Simulation summary

Crystal; Symmetry; System; Functional; Remark; Result
hexagonal AlB₂; No. 191; -; r²SCAN; not checked against measurements; "share of the Fermi surface area (open sheets) 72 %; share of the Fermi surface area (closed electron pockets) 27 %"
gaseous WCl4(NH2)⁺; -; singlet, cation of: amidotetrachlorotungsten; ωB97X-D3(BJ); -; largest Cl-W-N angle 120 degrees
rutile-type TiO₂–SnO₂ superlattice with (100) interfaces; -; layer thicknesses of 5 and 1 cation planes, stress-free P2/m structure, axes labeled as in ideal rutile; PBEsol on r2SCAN+rVV10 geometries; "not checked against measurements; the rutile cell can't hold a distortion that may lower it"; "mean Born effective charge of Ti along a 5.70 e; mean Born effective charge of Ti along b 6.12 e; mean Born effective charge of Ti along c 7.66 e; mean Born effective charge of Sn along a 6.21 e; mean Born effective charge of Sn along b 4.94 e; mean Born effective charge of Sn along c 4.31 e"
amorphous HfO2 with 6.7 OH per nm²; -; "reaction C3H9Si* + H2O → C3H10OSi + H* at a full inhibitor layer of chlorotrimethylsilane (bound by SiMe3Cl + H* → SiC3H9* + HCl; 2.5 per nm²), 1.19 nm² cell, gas at 10 Pa"; transition-state theory on r2SCAN+rVV10; "this method missed its lab check on layers' densities and losses; one patch of a glass that a learned potential made; with estimated vibrations"; "log10 of the prefactor of the reaction from the adsorbed state in s⁻¹ (250 °C) 12.4; log10 of the rate constant of the reaction from the adsorbed state in s⁻¹ (250 °C) -7.5"
amorphous SiO₂ with 4.1 Si-CH₃ groups/nm²; -; "N atom (in F2N; bonded to 2 F, and to C of the surface) of reacted NF3 (split into CH3F2N (with CH3 from the slab, with no bond to the surface) and F (on Si)), adsorbed at an areal density of 0.69/nm²"; r2SCAN ΔSCF on r2SCAN+rVV10 geometries; "not checked against measurements; one small patch, and a learned potential made the glass; other products may be lower"; "core-level N 1s binding-energy shift (relative to N bonded to 3 F in gaseous NF3) -4.39 eV; initial-state part of the N 1s shift (relative to N bonded to 3 F in gaseous NF3) -3.13 eV; final-state (screening) part of the N 1s shift (relative to N bonded to 3 F in gaseous NF3) -1.26 eV"
cubic Ni; No. 225; solute element Ag at the (111)-oriented free surface, surface: vicinal (332) (unreconstructed), step: B (close-packed, triangular microfacet), terrace width: 11.3 Å, line density: 1 Ag/7.3 Å of step, site: substitutional Ag_Ni in the step edge; RPBE on rescaled PBEsol geometries; -; magnetic moment of Ag 0.0 μB
ionization of the monoanion [MoO₃(H₃SiO₄)]⁻ to the dianion [MoO₃(H₂SiO₄)]²⁻ and H⁺ in aqueous media; -; ligand, in any protonation state: silicate; ωB97M-V/SMD//B3LYP-D4 with 12 explicit outer waters; "this method missed its lab check; the method's mean absolute error on like measurements is 1.6 log units"; "pKa at 25 °C 10.3; standard Gibbs energy of reaction at 25 °C 58.8 kJ/mol"
amorphous mixed oxide of indium, gallium and zinc in the atomic proportions 2:2:1; -; "O atom (bonded to 3 In; 2.62 Å from the defect) at interstitial H (charge -1; as H on metal; nearest metals In at 1.8 Å, In at 1.9 Å, Ga at 2.7 Å, Ga at 3.2 Å and In at 3.4 Å)"; r²SCAN; "such values missed their lab check; a learned potential made the glass; usually not the lowest form at this charge"; "quadrupole coupling C_Q of ¹⁷O 5.21 MHz; field-gradient asymmetry η 0.19"
hydroxylated α-Al₂O₃(0001) surface with 15.3 bridging OH groups per nm²; -; "surface Al atom (bonded to 5 O; 1.4 Å below the adsorbate-free surface's top heavy atom) beside the adsorbed product of the step O-H* + WF6 → O-WF5* + HF, adsorbed at an areal density of 0.73/nm²"; r2SCAN on r2SCAN+rVV10 geometries; the product may have lower forms; "Bader charge of Al (ground state) 2.50 e; Bader charge of Al (with the core hole, counting its charge) 2.96 e"
underdense amorphous InGaZnO₄ of density 5.53 g/cm³; -; "O atom (bonded to 3 In; 2.77 Å from the defect) at an O vacancy holding two H (charge +2; as one H on metal and a hydroxyl; the missing O was bonded to 1 In, 1 Ga and 1 Zn; nearest metals Zn at 1.9 Å, In at 2.1 Å, Ga at 2.7 Å, Zn at 3.4 Å and Zn at 3.4 Å)"; LAK on r2SCAN geometries; "such values missed their lab check; a learned potential made the glass"; quadrupole coupling C_Q of ¹⁷O 4.04 MHz
cubic Mo; No. 229; substitutional Si on the Mo site at an edge dislocation with a ⟨100⟩ Burgers vector, b = ⟨100⟩, line direction ⟨011⟩, slip plane (011), defect spacing of 8.9 Å along the line; GGA-PBEsol; the same calculation in r2SCAN missed its lab check in other metals; binding energy to the dislocation (positive if they attract) 1.76 eV
amorphous mixed oxide of indium, gallium and zinc in the atomic proportions 3:1:1; -; "O atom (neighbours Zn at 1.94 Å (which has 4 O), Zn at 2.00 Å (4 O), In at 2.11 Å (4 O); 3.22 Å from the defect) at an O vacancy (charge +1; the missing O was bonded to 2 In and 2 Zn; nearest metals Zn at 1.7 Å, In at 2.1 Å, Zn at 2.3 Å, In at 2.4 Å and In at 3.8 Å)"; HSE06 on r2SCAN geometries; "a learned potential made the glass; it may ionize in a larger cell; this form is never the stable one in HSE06"; "net s spin on the atom (in its PAW sphere) 0.009 electrons; net p spin on the atom (in its PAW sphere) 0.088 electrons"
gas-phase dissociative ionization e⁻ + CH2OMe → OCH3⁺ (rearranged) + CH2 + 2 e⁻; -; parent molecule: methoxymethyl radical; B2GP-PLYP-D3(BJ)//ωB97X-D3(BJ); not checked against measurements; thermochemical threshold energy at 0 K 11.30 eV
interstitial H near the interface of SiO2 on Si(110); -; 3.4 Å into the Si from interface 2, bonded to 2 Si at charge +1, bonded to 1 Si at charge -1; HSE; "one site in one model; its depth differs with its charge; this method missed its lab check"; "transition level above valence band of Si (+1/-1) 0.89 eV; transition level below conduction band of Si (+1/-1) 0.23 eV; transition level above valence band of amorphous SiO2 (+1/-1) 4.49 eV; transition level below conduction band of amorphous SiO2 (+1/-1) 2.99 eV"
amorphous mixed oxide of indium, gallium and zinc in the atomic proportions 2:1:2; -; O atom (bonded to 1 In, 1 Ga and 2 Zn at 1.82 to 2.17 Å), pristine structure from quench run 1; LAK on r2SCAN geometries; "such values missed their lab check; a learned potential made the glass"; quadrupole coupling C_Q of ¹⁷O -1.71 MHz
3C-CSi; No. 216; Si vacancy next to O on the C site (V_Si–O_C), 3C polytype, charge 0, spin 1, about C3v symmetry, nucleus: Si with 4 C at 1.88 to 1.89 Å, 4.65 Å from the atom with the most spin, mean of 3 alike; PBEsol on HSE06 geometries; the isotropic part lacks core polarization; "isotropic ²⁹Si hyperfine coupling a -1.61 MHz; axial ²⁹Si hyperfine coupling b (A∥ = a + 2b) -0.37 MHz"
amorphous In-Ga-Zn oxide (In:Ga:Zn = 2:3:1); -; "H atom (of a hydroxyl; nearest O at 0.985 and 1.66 Å; its O has Zn at 2.02 Å (which has 5 O), In at 2.29 Å (5 O), In at 2.34 Å (4 O)) at interstitial H (charge -1; as a hydroxyl; nearest metals Zn at 2.4 Å, In at 2.5 Å, In at 2.5 Å, In at 2.6 Å and In at 2.9 Å)"; LAK on r2SCAN geometries; "such values missed their lab check, which had only other elements; a learned potential made the glass; metals trap two of the electrons, and in HSE06 such forms are almost never as stable as charge +1; includes a lasting rearrangement of the glass"; "quadrupole coupling C_Q of ²H 0.220 MHz; field-gradient asymmetry η 0.01"
RP-phase Sr₃Ti₂O₇; -; (001) film at -3% biaxial strain, space group Ccce, the ideal Ruddlesden-Popper cell's axes a ≤ b; GGA-PBEsol; the same calculation in PBEsol on the r2SCAN+rVV10 structure missed its lab check; "optical permittivity along a 5.62; optical permittivity along b 5.62; optical permittivity along c 5.20"
gas-phase reaction [Ga(vinyl)3]2 → 2 Ga(vinyl)3; -; -; a collision-limit estimate on ωB97M-V//PBE0-D3(BJ); "not checked against measurements; the dimer is a loose pair; at the collision or kT/h limit"; log10 of an upper bound on the high-pressure rate constant in s⁻¹ (300 °C) 13.1
polar orthorhombic ZrO₂ (space group 29) with cation-site Gd at 6.25% and compensating O vacancies on 1.56% of the O sublattice; -; film orientation (111), biaxial strain +1%, one Zr₃₀Gd₂O₆₃ SQS, switching path: uniform, via Pbcm, oxygen through the cation planes; HSE06 on r2SCAN+rVV10 geometries; not checked against measurements; switching barrier 182.0 meV per formula unit
clean C54-TiSi₂(001); -; "surface Ti atom (bonded to 6 Si, and to O of the adsorbate; 0.2 Å below the adsorbate-free surface's top heavy atom) beside reacted O2 (split into 2 × O (on Si and Ti)), adsorbed at an areal density of 0.64/nm²"; r2SCAN ΔSCF on r2SCAN+rVV10 geometries; "its lab check passed, but had no case like this; the thin slab distorts; the surface is metastable, as it has a lower form; other products may be lower"; "core-level Ti 2p3/2 binding-energy shift (relative to the substrate's own line) 0.19 eV; initial-state part of the Ti 2p3/2 shift (relative to the substrate's own line) 0.42 eV; final-state (screening) part of the Ti 2p3/2 shift (relative to the substrate's own line) -0.23 eV"
gaseous LaCl2; -; name: lanthanum dichloride; binary-encounter-Bethe (BEB) theory on Hartree-Fock orbitals with an ωB97M-V threshold; "not checked against measurements; Hartree-Fock's electronic state may differ from DFT's"; "peak total electron-impact ionization cross section 12.5 Å²; electron energy at the peak of the ionization cross section 61 eV"
amorphous Ga-Zn oxide (Ga:Zn = 2:1); -; Ga atom (bonded to 4 O at 1.80 to 1.94 Å), defect-free, quenched sample 2; HSE06 on r2SCAN geometries; "such values missed their lab check; a learned potential made the glass"; quadrupole coupling C_Q of ⁷¹Ga -28.9 MHz
P substituting for Si at the Σ9 (221)[1-10] symmetric tilt grain boundary in fluorite CoSi2; -; substituting for Si 2.8 Å from the boundary plane, one solute atom per 1.27 nm²; r²SCAN; not checked against measurements; segregation energy from a substitutional site in bulk CoSi2 (negative if bound) -0.14 eV